| Crystal | Case | Method | Remark | BE(Y 3d5/2) relative to E_vac of the surface prior to adsorption (single-line experimental calibration) [eV] |
|---|---|---|---|---|
| bixbyite-phase Y2O3 (111) surface after fluorination (3.1 × 10¹⁴ bridging F atoms/cm²) | surface Y atom (bonded to 5 O and F, and to Cl of the adsorbate; 1.4 Å below the adsorbate-free surface's top heavy atom; one of 2 alike) beside reacted MoO2Cl2 (split into ClMoO2 (on O and Y) and Cl (on Y)), coverage 0.52 per nm² | PBEsol ΔSCF on r²SCAN+rVV10 geometries | its lab check passed, but had no case like this; its calibration, in a metal, may not carry over; other products may be lower; less sure for a transition metal in a compound | 161.45 |